## Nb7WMn4Ge2 in Pmm2, orthorhombic
DFT-r2SCAN results
net magnetic moment: 0.0 μB/atom

## CoO(CO2)F in P-1
r2SCAN+U+rVV10 results
net magnetic moment: 0.0 μB/atom

## FeMoO3 in R-3
r2SCAN+U results
net magnetic moment: 0.4 μB/atom

## MnFeO(PO4) in C2/c
r2SCAN+U results
net magnetic moment: 0.0 μB/atom

## Ru2O5 in Pbcm, orthorhombic
DFT-r2SCAN results
net magnetic moment: 0.0 μB/atom

## CuTi2MoO6 in P21/c
r2SCAN+U results
remark: the magnetic order is undecided
net magnetic moment: 0.0 μB/atom

## CaSiAs2S6 in C2, monoclinic
r2SCAN+rVV10 results
net magnetic moment: 0.0 μB/atom

## Mn2Pt in I4/mmm, tetragonal
DFT-r2SCAN results
net magnetic moment: 0.0 μB/atom

## Si2CO6 in P42/mnm, tetragonal
r2SCAN+rVV10 results
net magnetic moment: 0.0 μB/atom

## Zr2Mo2Si in P21/m, monoclinic
DFT-r2SCAN results
net magnetic moment: 0.0 μB/atom

## ZnHf2O5 in Pnma, orthorhombic
DFT-r2SCAN results
net magnetic moment: 0.0 μB/atom

## Y2NiSnSe6 in P21/c, monoclinic
r2SCAN+rVV10 results
net magnetic moment: 0.0 μB/atom

## silicon monoxide in Pmna, orthorhombic
r2SCAN+rVV10 results
net magnetic moment: 0.0 μB/atom

## Fe2Ti4N3 in P4/mmm, tetragonal
DFT-PBEsol results
net magnetic moment: 0.0 μB/atom

## Ag2InAlO4 in P3, trigonal
DFT-r2SCAN results
net magnetic moment: 0.0 μB/atom

## KLi3Ti2F12 in R-3, rhombohedral
DFT-r2SCAN results
net magnetic moment: 0.0 μB/atom

## CuZnCoFeS4 in P2, monoclinic
r2SCAN+rVV10 results
net magnetic moment: 0.0 μB/atom

## ZnGa2TiO6 in C2
DFT-r2SCAN results
net magnetic moment: 0.0 μB/atom

## HfNb5C4 in C2/m, monoclinic
DFT-r2SCAN results
net magnetic moment: 0.0 μB/atom

## Ag5S3 in P21/m, monoclinic
r2SCAN+rVV10 results
net magnetic moment: 0.0 μB/atom

## MoSn3As6 in C2/m, monoclinic
r2SCAN+rVV10 results
net magnetic moment: 0.0 μB/atom

## Ga2GeO5 in P-1, triclinic
DFT-r2SCAN results
net magnetic moment: 0.0 μB/atom

## Sr4CuO5 in Immm, orthorhombic
DFT-r2SCAN results
net magnetic moment: 0.0 μB/atom

## Nb2V10Au3Hg in Fmm2, orthorhombic
DFT-r2SCAN results
remark: the magnetic order is undecided
net magnetic moment: 0.0 μB/atom